Computed values

According to MS-B86bl, PbMn4Nb (space group F-43m, no. 216) has a magnetic moment of 0.95 μB/atom.
According to PBEsol+SOC, NiCu2O2 (space group R-3m, no. 166) has a magnetic moment of 0.20 μB/atom.
At the PBEsol level, Rh4Cr (space group I4/m, no. 87) (uniaxial [100] strain of +0.5%) shows a magnetic moment of 0.26 μB/atom.
According to HSE06, PbFeCo2 (space group Fm-3m, no. 225) has a magnetic moment of 1.59 μB/atom.
According to PBEsol, ordered Al3Mo0.5W0.5Co2 (space group I4/mmm, no. 139) (lattice fixed to that of Ti6MoWCo4) has a magnetic moment of 0.17 μB/atom.
According to PBEsol, CrO (space group P42/mmc, no. 131) (remark: not the ground state) has a magnetic moment of 1.56 μB/atom.
At the PBEsol level, FeTe (space group P63/mmc) shows a magnetic moment of 0.73 μB/atom.
At the PBEsol+SOC level, Co2Zn2N (space group P4/mmm, no. 123) shows a magnetic moment of 0.25 μB/atom.